[r2SCAN meta-GGA] LaAlO3 [Imma]: formation energy per atom = -3.69 eV/atom [experiment: La2Al2O6 (R-3c): formation enthalpy -3588 kJ/mol (298 K)]